| Compound | Space group | Case | measured | Functional | Remark | Result |
|---|---|---|---|---|---|---|
| GaAlBAs<sub>3</sub> | P3m1 | (11-20)-oriented surface, 5.8 Å thick | - | DFT-r2SCAN | - | nearest-neighbor distance averaged over all atoms 2.205 angstrom; height difference between the highest and lowest nuclei in the film 4.591 angstrom; shortest interatomic distance 1.802 angstrom |
| hcp Ag | - | (0001)-oriented surface, 4.7 Å thick | Ag (Fm-3m): mean surface energy 1.14 J/m² (crystal-vapour) | EAM (force field) | - | surface formation energy 0.9 J/m2 |
| CdH<sub>2</sub> | Fm-3m | (111)-oriented surface, 11.7 Å thick | - | DFT-r2SCAN | doubtful: the cells may differ in a second way, such as a distortion that only some of them made, so their differences needn't come from the stated change | height difference between the highest and lowest nuclei in the film 11.49 angstrom; shortest interatomic distance 1.724 angstrom |
| YInScAlN4 | Cm | - | - | DFT (LDA) | - | calculated electronic band gap 1.8 eV |
| AgGaBr<sub>4</sub> | C2/m | 2D sheet, layer count 2 | - | HSE06@PBE | - | ionization potential (IP) 7.0 eV |
| TiMoN<sub>2</sub> | P-3m1 | (10-10)-oriented surface, 4.9 Å thick | - | DFT-PBE | - | work function Φ 4.4 eV |
| NaLiSe | F-43m | - | - | WC | doubtful: it includes the strain energy of another functional's geometry | ΔE<sub>mix</sub> vs. Fm-3m Li<sub>2</sub>Se and Fm-3m Na<sub>2</sub>Se 62.21 meV per atom |
| Sr<sub>2</sub>GaTaO<sub>6</sub> | I4/m | N on the O site (N<sub>O</sub>) (4-fold site), sublattice concentration 1/18 | - | DFT-r2SCAN | - | a 5.567 angstrom; c-axis length 7.975 angstrom; average distance from the dopant site to its 2 nearest neighbors 2.021 angstrom; change in average atomic volume 0.788 % |
| HfOTe | P3m1 | (11-20)-oriented surface, 8.8 Å thick | - | optB88-vdW | - | ionization potential (IP) 5.6 eV |
| Pb<sub>4</sub>HfZrTi<sub>2</sub>O<sub>12</sub> | I4mm | - | - | MACE-MPA-0+D3(BJ) (machine-learned potential) | - | average volume per atom 14 Å³ per atom |
| PbSnS<sub>2</sub> | R-3m | (10-10)-oriented surface, 4.8 Å thick | - | DFT-PBE | - | ionization potential (IP) 4.8 eV |
| chalcopyrite ZnGeP<sub>2</sub> | I-42d | As on the P site (As<sub>P</sub>), sublattice concentration 1/16 | - | DFT-PBE | doubtful: it includes the strain energy of another functional's geometry | energy of substitution 0.2 eV |